First-principles data

We ran LAK on a neutral Al-on-Co antisite (6-fold site) in Co2Al5 (P63/mmc) (28-atom cell, Co-rich) (remark: doubtful: it includes the strain energy of another functional's geometry) and found that its formation enthalpy is 3.81 eV.
We ran HSE06 on a Si-on-Ga substitution (site 2 of 3) in La2NiGa8 (Cmmm) (1 in every 24 substituted) and found that its near-Fermi-level density of states (DOS, window half-width ≈ 0.4 eV) is 0.342 states/eV per atom.
When the Sc4Pt2Ag (0001) surface (R-3m) (7.4 Å thick film) is calculated with PBEsol, the near-Fermi-level density of states (DOS, window half-width ≈ 0.2 eV) is 0.659 states/eV per atom.
We ran r2SCAN on a neutral As vacancy (site 5 of 6) in In6GaNAs6 (P1) (42-atom cell, from the pure elements) (remark: doubtful: it includes the strain energy of another functional's geometry) and found that its formation enthalpy is 1.79 eV.
We ran PET-OMat-S (machine-learned potential) on Y2Ag2Te3S (Cm) and found that its bulk modulus B_0 is 44 GPa.
We ran MACE-MPA-0 (machine-learned potential) on AgZn2TlS4 (I-42m) and found that its polycrystalline shear modulus in the Voigt-Reuss-Hill approximation is 19.28 GPa, its isotropic Young's modulus in the Voigt–Reuss–Hill (VRH) scheme is 51.81 GPa, its single-crystal elastic constant C11 is 69.79 GPa, its single-crystal elastic constant C12 is 46.71 GPa, its single-crystal elastic constant C13 is 48.48 GPa and its single-crystal elastic constant C33 is 71.26 GPa.
We ran HSE03 on CsCl-type ScCo and found that its largest single-site spin moment (m_max) is 1.250 μ_B.
We ran r2SCAN on a Nb-on-Ti substitution (site 1 of 2) in Ti2Ir2Co2GaAl (P-4m2) (1 in every 8 substituted) and found that its near-Fermi-level density of states (DOS, window half-width ≈ 0.4 eV) is 0.317 states/eV per atom, its near-E_F spin polarization is 94.02 %, its total spin magnetic moment of the cell is 9 μ_B and its largest single-site spin moment (m_max) is 1.368 μ_B.
When the YCo4Sn2Ge4 (001) surface (I-42m) (8.3 Å thick film) is calculated with PBEsol, the surface energy σ is 1.43 J/m².
We ran HSE06 on Fe substituting for Mn in CrMnAs (P4/nmm) (1 in 8) and found that its near-Fermi-level density of states (DOS, window half-width ≈ 0.4 eV) is 0.084 states/eV per atom, its near-E_F spin polarization is 17.18 %, its total spin magnetic moment of the cell is 1.002 μ_B and its largest single-site spin moment (m_max) is 4.432 μ_B.
When the TaRh5Ga4 (110) surface (P4/mmm) (6.2 Å thick film) is calculated with r2SCAN+SOC (remark: doubtful), the near-Fermi-level density of states (DOS, window half-width ≈ 0.2 eV) is 0.624 states/eV per atom.
We ran r2SCAN on the Au5Ag4 (100) surface (I4/mmm) (13.0 Å thick film) (remark: doubtful) and found that its near-Fermi-level density of states (DOS, window half-width ≈ 0.2 eV) is 0.213 states/eV per atom.